DFT results

In2AlAs3 (10-10) (P63mc, no. 186), 3.6 Å film by HSE => average nearest-neighbor distance 2.504 Å, film thickness (nucleus to nucleus) 2.236 Å, minimum atomic pair distance r_min 2.404 Å
Ti2RhC (R-3m), (11-20) surface, 7.4 Å film by SevenNet-0 (machine-learned potential) => surface energy σ 2.43 J m-2
HfZrTi2N4 (11-20) (R-3m, no. 166), 7.8 Å film by BLYP => D(E) averaged from about 0.2 eV below to about 0.2 eV above E_F 0.539 states/eV per atom
Ta3Co8Sn (R3m, no. 160) by r²SCAN => magnetization M 0.91 Bohr magnetons per atom
CaPtGe (Imm2), (100) surface, 10.8 Å film by GGA-PBEsol => WF 3.67 eV
Mg2CdZnTe4 (R3m, no. 160), neutral tellurium-on-cadmium antisite defect (TeCd), 32-atom cell, from the pure elements by MACE-MPA-0 (machine-learned potential) => E_f 2.10 eV
YScZnIn (F-43m), (110) surface, 10.0 Å film by r²SCAN+rVV10 => D(E) averaged from about 0.2 eV below to about 0.2 eV above E_F 0.854 states/eV per atom
Ag5F3Br2 (100) (C2/m, no. 12), 20.6 Å film by HSEsol+SOC => CBM depth below vacuum 5.34 eV
Pt9InSn2 (P4/mmm, no. 123), neutral platinum-on-tin antisite defect (PtSn), 24-atom cell, from the pure elements by r²SCAN => E_f 2.23 eV
AgInZrTe3 (010) (P21/m, no. 11), 8.2 Å film by HISS => E_vac − E_VBM 5.44 eV
SnWMoS6 (Cm, no. 8), 2D sheet, 2 layers by rVV10 (remark: doubtful) => E_vac − E_VBM 5.74 eV
Y4TeSSe4 (Cm) by PBEsol0 => calculated band-gap energy 2.50 eV